Calculated properties

Q: What does r2SCAN+rVV10 give for YZn(110) [Pm-3m] on top of ScNiSb(110) [F-43m]?
A: The shortest distance across is 2.48 Å and the interface dipole is -0.183 eV.

Task: estimate the r2SCAN with HSE06 band edges result for the interface between ZrSi2 and CdSe(10-10) (remark: this method failed a lab check: a barrier's change between two contacts on one III–V crystal; this method failed a lab check: a barrier's change between two nitrides or other such compounds on Si or Ge).
Answer: electron barrier -0.236 eV and hole barrier 1.65 eV

Q: What does r2SCAN with HSE06 band edges give for the interface between Nb and CdZnTe2(110) (remark: this method failed a lab check: a barrier's change between two contacts on one III–V crystal; this method failed a lab check: a barrier's change between two nitrides or other such compounds on Si or Ge)?
A: The electron barrier is 0.446 eV and the hole barrier is 1.03 eV.

Q: What does r2SCAN+rVV10 give for YScO3(001) [Pnma] on top of Si(100) [Fd-3m], coincidence cell 3?
A: The work of separation is 1.42 J/m², the shortest distance across is 1.73 Å and the interface dipole is -2.51 eV.

Task: estimate the r2SCAN+rVV10 result for DyCl3(021) [Cmcm] on top of WSe2(0001) [P6_3/mmc].
Answer: work of separation 0.138 J/m², shortest distance across 3.31 Å and interface dipole -0.0307 eV

Q: What does r2SCAN+rVV10 give for K2PtS2(011) [Immm] on top of NaCl(100) [Fm-3m]?
A: The work of separation is 0.250 J/m², the shortest distance across is 3.18 Å and the interface dipole is -0.0826 eV.

Q: What does r2SCAN+rVV10 give for Bi(0001) [R-3m] on top of CaF2(111) [Fm-3m]?
A: The shortest distance across is 3.20 Å and the interface dipole is 0.157 eV.

Q: What does r2SCAN+rVV10 give for Dy2O3(110) [Ia-3] on top of ZnS(110) [F-43m]?
A: The work of separation is 1.47 J/m², the shortest distance across is 1.94 Å and the interface dipole is -2.42 eV.

Task: estimate the r2SCAN+rVV10 with HSE06 band edges result for I4/mcm Mo5Si3(101) on P63mc AlN(11-20) (remark: this method failed a lab check: a barrier's change between two metals on one substrate).
Answer: electron barrier 2.56 eV and hole barrier 3.08 eV

Q: What does r2SCAN+rVV10 give for SrS2(112) [I4/mcm] on top of NaBr(100) [Fm-3m]?
A: The work of separation is 0.394 J/m², the shortest distance across is 2.95 Å and the interface dipole is 0.0857 eV.

Q: What does r2SCAN+rVV10 with HSE06 band edges give for WC(10-11) [P-6m2] on GeSe(100) [Pnma] (remark: this method failed a lab check: a barrier's change between two metals on one substrate)?
A: The electron barrier is 0.193 eV and the hole barrier is 1.14 eV.

Task: estimate the r2SCAN+rVV10 result for the Ru(0001)/single-layer GaTe contact.
Answer: unrelaxed work of separation 1.40 J/m², spacing 2.45 Å, work function of the contact 5.14 eV and change of vacuum level on adding the sheet -0.855 eV

Q: What does r2SCAN+rVV10 with HSE06 band edges give for F-43m CdTe(110) on R-3m RbNdSe2(10-14) (remark: 4f levels left out)?
A: The valence offset (film less substrate) is 0.334 eV and the conduction offset (film less substrate) is -0.883 eV.

Q: What does r2SCAN+rVV10 give for the Ni(111)–matlockite-structured BiOCl(001) interface?
A: The spacing is 2.36 Å.

Task: estimate the r2SCAN+rVV10 result for YSi2(101) [I4_1/amd] on top of MgSiN2(100) [Pna2_1] (remark: this method failed a lab check: work of separation).
Answer: work of separation 1.88 J/m²

Q: What does r2SCAN+rVV10 with HSE06 band edges give for Zr3AlN(001) [Cmcm] on CdZnTe2(100) [P-4m2] [zincblende (110)] (remark: this method failed a lab check: a barrier's change between two metals on one substrate)?
A: The electron barrier is 0.314 eV and the hole barrier is 1.22 eV.